First-principles data

At the HSE06+SOC level, As<sub>Zn</sub> (site 2 of 2) in 4H-zinc monosulfide (1 in 16) shows a calculated widest gap near the Fermi level of 1.060 eV, a calculated gap between filled and empty levels of 0.590 eV, a net spin moment of the cell of 0.994 μB, a largest spin moment on one atom of 0.333 μB and a largest orbital moment on one atom, in size of 0.254 μB. Experimentally, undoped ZnS (4H, P63mc) has a band gap of 3.85 eV.

According to mBEEF, Se<sub>S</sub> (site 1 of 3) in Ba<sub>2</sub>CdS<sub>3</sub> (Pnma, no. 62) (1 in 24) has a calculated widest gap near the Fermi level of 2.867 eV and a calculated gap between filled and empty levels of 2.867 eV.